Computed values

With WC, we obtain for a (110) film of ScNbGa2 (about 8 Å thick) a density of states N(E) averaged over approximately EF ± 0.2 eV of 0.756 states/eV per atom.
With vdW-DF2, we obtain for InAuPdPt (110) [#25] (4.8 Å film) a density of states N(E) averaged over approximately EF ± 0.2 eV of 0.370 states/eV per atom.
With revPBE, we obtain for tetragonal rutile VO2 (001) (5.4 Å film) a density of states N(E) averaged over approximately EF ± 0.2 eV of 0.664 states/eV per atom.
With DFT-r2SCAN, we obtain for NiFe3P2 (100) [#31] (7.0 Å film) a density of states N(E) averaged over approximately EF ± 0.2 eV of 0.575 states/eV per atom, a spin polarization near the Fermi level of -17.86 % and a maximum site-projected spin moment of 2.737 μB.
Calculations on the (001) surface of Ti5Te4 [I4/m] (7.4 Å film) with DFT-PBE yield a density of states N(E) averaged over approximately EF ± 0.2 eV of 1.418 states/eV per atom.
Calculations on Sn2CuAu (11-20) [#164] (4.2 Å film) with DFT-PBEsol yield a density of states N(E) averaged over approximately EF ± 0.2 eV of 0.488 states/eV per atom.
With DFT-PBE, we obtain for the (10-10) surface of TiNbRu4Al2 [R-3m] (3.7 Å film) a density of states N(E) averaged over approximately EF ± 0.2 eV of 0.958 states/eV per atom.
Calculations on TiBeB (11-20) [#187] (8.2 Å film) with DFT-PBE yield a density of states N(E) averaged over approximately EF ± 0.2 eV of 0.571 states/eV per atom.
With DFT (LDA), we obtain for the (001) surface of Co3Se4 [C2/m] (5.3 Å film) a density of states N(E) averaged over approximately EF ± 0.2 eV of 0.855 states/eV per atom, a spin polarization near the Fermi level of -7.60 % and a maximum site-projected spin moment of 0.616 μB.
With DFT-PBEsol, we obtain for B1 InN (001) (4.7 Å film) a density of states N(E) averaged over approximately EF ± 0.2 eV of 0.105 states/eV per atom.
With DFT-r2SCAN, we obtain for CuO (101) [#131] (7.6 Å film) a density of states N(E) averaged over approximately EF ± 0.2 eV of 0.688 states/eV per atom.
With DFT-PBEsol, we obtain for NiPtSi (110) [#216] (3.9 Å film) a density of states N(E) averaged over approximately EF ± 0.2 eV of 0.550 states/eV per atom.
Calculations on MoW2 (110) [#67] (5.1 Å film) with DFT (LDA) yield a density of states N(E) averaged over approximately EF ± 0.2 eV of 1.063 states/eV per atom.
Calculations on B1 ZrN (110) (8.1 Å film) with DFT (LDA) yield a density of states N(E) averaged over approximately EF ± 0.2 eV of 0.533 states/eV per atom.
With WC, we obtain for B2 InRh (110) (9.0 Å film) a density of states N(E) averaged over approximately EF ± 0.2 eV of 0.502 states/eV per atom.
Calculations on W2NbSiGe5 (010) [#8] (9.3 Å film) with DFT-PBEsol yield a density of states N(E) averaged over approximately EF ± 0.2 eV of 0.700 states/eV per atom.